{"formula": "model structure 2 for the SiO₂-on-Si(001) system", "case": "Si atom (bonded to 1 O at 1.65 Å and 3 Si at 2.32 to 2.39 Å; 1.7 Å from the defect's centre; 1.2 Å into the Si from the interface) at an O vacancy with added H (charge 0; spin moment 1 μB; 1.1 Å into the Si from the interface) in a stack", "xc": "HSE06 ΔSCF", "remark": "atoms' shifts narrowly missed their lab check; one small model of the interface; the mean of any spin-split line; the passivant doesn't stay bonded at the defect; the frozen core made Si's shifts 12% too large in test molecules", "Si 2p core-level shift relative to the mean binding energy inside defect-free Si [eV]": 0.90}